Simulation summary

formula  symmetry  case  functional  remark  result  experimental value
Al₄MgSr  P6/mmm  -  PET-MAD-S 1.6 (machine-learned potential)  -  elastic stiffness c44 26.32 GPa; isotropic Poisson ratio (VRH) 0.247; longitudinal sound velocity vl (polycrystalline) 5.518 km/s; aggregate shear-wave velocity VS 3.198 km/s; θD^el 375.1 K  -
CoNiRuW  Pmmm  +3% (001) biaxial strain  PBEsol+DMFT  -  calculated bandgap energy 0.00 eV  -
As₈GeSe₈Sn₇  P2  at a pressure of 2 GPa  rVV10  without LO-TO splitting  ω_max(Γ) 265 cm⁻¹  -
MoNb₄Ta  Cmmm  uniaxially strained by +1% along [100]  r2SCAN  -  lattice parameter a 3.298 Å; lattice parameter b 13.79 Å; unit-cell parameter c 4.646 Å; density 10.20 g/cm³; average nearest-neighbor distance ⟨dNN⟩ 2.785 Å; minimum first-shell distance around Nb 2.759 Å  -
Ba₂S₃Sn  C2/c  -  r2SCAN  -  mean Ba-site bond distance (CN = 6) 3.172 Å  -
phosphorus(III) iodide (PI₃)  P1̄  -  HSE06+D3(BJ)  doubtful: it includes the strain energy of another functional's geometry  formation energy -0.35 eV atom⁻¹  PI3 (hexagonal, P63): formation enthalpy -10.9 kcal/mol (298 K)
CN₄Sn₂  Aea2  -  PBEsol  without LO-TO splitting  ω_max(Γ) 2157 cm⁻¹  -
In₂Mg₆N  Fm3̄m  -  r2SCAN  -  atomic volume 19.0 Å³ per atom  -